Computed values

At the RPBE level, gold gallium chloride (AuGaCl4) (C2/m, No. 12) shows a theoretical bandgap energy of 1.3 eV.